compound & symmetry & case & theory & result \\
\hline
TaVSn & I4mm & - & r2SCAN meta-GGA & colour CIELAB (L*) 78; colour CIELAB (a*) -1; colour CIELAB (b*) 2; colour CIELAB (C*) 2 \\
Ni₅Cu₆ & C2/m & - & r2SCAN meta-GGA & volume 11 Å³/atom \\
SrSn2I6 & C2/m & - & r2SCAN+rVV10 & elastic constant (C46) 1.2 GPa \\
La₂Pt₆SnB & R-3m & - & r2SCAN meta-GGA & absorption of a small sphere in water (400 to 700 nm) 18 μm²/μm³; absorption of a small sphere in water (700 to 1350 nm) 5.2 μm²/μm³ \\
Y₄CoGa & C2/c & - & r2SCAN meta-GGA & magnetic moment 0.0 μB/atom \\
C₁₃H₂₂O₂ & P2₁ & - & r2SCAN+rVV10 & electron density of states mass 3.8 m_e; effective density of conduction states at 300 K 1.9e+20 per cm³; distance to the next conduction band 0.21 eV; hole mass 4.2 m_e; hole density of states mass 5.1 m_e; effective density of valence states at 300 K 2.9e+20 per cm³ \\
In₂Se & C2/m & - & r2SCAN+rVV10 & volume 27 Å³/atom \\
La8CoNiIr2 & Cmmm & 193Ir Mössbauer spectrum & r2SCAN meta-GGA & isomer shift against Ir metal (Ir) 3.79 mm/s \\
La₃BiPO & P2₁/m & - & r2SCAN+rVV10 & elastic constant (C46) 1.1 GPa \\
YCoPdGe₂ & I-4m2 & - & r2SCAN meta-GGA & resistivity times mean free path along worst axis 27.4 ×10⁻¹⁶ Ω m² \\
Rb₂Hg₂PdCl₈ & C2/m & - & r2SCAN+rVV10 & nearest neighbours (Pd–Cl) 2.31 Å; nearest neighbours (Hg–Cl) 2.34 Å; nearest neighbours (Rb–Cl) 3.33 Å \\
TaNbCrMn & P4mm & - & r2SCAN meta-GGA & electrons per atom (filled shells, Ta 5d) 4.0; band centre from the Fermi level (filled shells, Ta 5d) -2.43 eV; electrons per atom (filled shells, Nb 4d) 4.3; band centre from the Fermi level (filled shells, Nb 4d) -2.37 eV; electrons per atom (filled shells, Cr 3d) 5.2; band centre from the Fermi level (filled shells, Cr 3d) -1.60 eV \\
ordered Sn₀.₈Ge₀.₂S & I4 & - & r2SCAN meta-GGA & distance to the next valence band 0.47 eV \\
Hf5Ru4Zn & P4/mmm & - & r2SCAN meta-GGA & states at the Fermi level per eV per atom of its element (Hf 5d) 0.17; states at the Fermi level per eV per atom of its element (Ru 4d) 0.084; states at the Fermi level per eV per atom of its element (Zn 3d) 0.004 \\
MgAgAl₂ & Cmcm & - & r2SCAN meta-GGA & permittivity at 633 nm (ε1) -6.3; permittivity at 633 nm (ε2) 32 \\
AgBSe₂ & P-1 & - & r2SCAN+rVV10 & field gradient Vzz (B) 2.19 ×10²¹ V/m²; field gradient's asymmetry (B) 0.10; quadrupole coupling size (B) 2.15 MHz; highest NQR line (B) 1.08 MHz \\